DFT results

[DFT-r2SCAN] WMgN2 (#187), without spin polarization: calculated density = 9.95 g cm⁻³, cohesive energy (E_coh) = 5.77 eV atom⁻¹